Calculated properties

## orthorhombic zirconium tantalum nitride ZrTa3N6 (Pmc2_1, no. 26)
DFT (r2SCAN) results
density: 11.65 g/cm³
energy above competing phases: 56 meV/atom
cohesive energy: 7.18 eV/atom
states at Fermi level: 0.13 per eV per atom

## tetragonal cesium aluminum telluride CsAlTe2 (I4/mcm, no. 140)
r²SCAN+rVV10 results
static permittivity that screens a point charge: 7.6

## monoclinic Cu2CdSnSeS3 (Cm, no. 8)
DFT (r2SCAN) results
electronic permittivity by r2SCAN: 10.81

## monoclinic ordered MgSiSb0.5P1.5 (C2, no. 5)
hybrid DFT (HSE06) results
net moment: 0.0 μB/atom